Crystal; Space group; Case; Method; Remark; Substitution energy E_sub [eV]
NaTlCdTe2; C2/m; bismuth at the cadmium position, 1 in every 6 substituted; MACE-MPA-0 (machine-learned potential); -; 0.79
SiO2; Ama2; S substituting for O (site 1 of 3), 1 in 32; r²SCAN; -; 3.73
Hf3Pt4Si4; C2/m; germanium at the silicon position (next to 3 Hf and 6 Pt), 1 in every 12 substituted; r²SCAN; -; 0.80
L12 AuCu3; Pm-3m; tantalum at the copper position, 1 in every 24 substituted; r²SCAN; -; 1.03
HgAl2Po4; I-4; bromine at the polonium position, 1 in every 20 substituted; LDA; doubtful: it includes the strain energy of another functional's geometry; -0.76
Ca3Ag2Zn; C2/m; cadmium at the silver position, 1 in every 8 substituted; r²SCAN; -; -0.12
Ga4NP2As; Cm; O substituting for P (site 2 of 2), 1 in 8; r²SCAN; -; -0.98
Mg2AgInSe4; I-42m; gallium at the indium position, 1 in every 5 substituted; r²SCAN; -; 0.00
Zr2TiGeO8; P2; bismuth at the germanium position, 1 in every 4 substituted; r²SCAN; -; 2.86
orthorhombic RuB2; -; tungsten at the ruthenium position, 1 in every 8 substituted; r2SCAN+D3(BJ); -; -0.19
BiGaTeO6; P312; Zn substituting for Ga, 1 in 6; PET-MAD-S 1.6 (machine-learned potential); -; 2.23
Y2MnS4; Cmc21; oxygen at the sulfur position (site 4 of 4), 1 in every 16 substituted; r²SCAN; not the ground state; -1.87